DFT results

[DFT (r2SCAN)] reduced-density amorphous InGaZnO4 (ρ = 5.53 g cm⁻³), In atom (with a share of the trapped electrons; neighbours O at 2.13, 2.25, 2.29 and 2.64 Å; nearest metal In at 2.85 Å; 1.93 Å from the defect) at an O vacancy holding one H (charge -1; as H on metal; the missing O was bonded to 2 In and 1 Ga; nearest metals In at 1.9 Å, Ga at 1.9 Å, In at 2.1 Å, Zn at 3.9 Å and Zn at 3.9 Å) (remark: such values missed their lab check, which had only other elements; a learned potential made the glass; metals trap two of the electrons, and in HSE06 such forms are almost never as stable as charge +1): nuclear quadrupole interaction constant C_Q(¹¹⁵In) = 335 MHz, asymmetry ηQ of the quadrupole coupling tensor = 0.72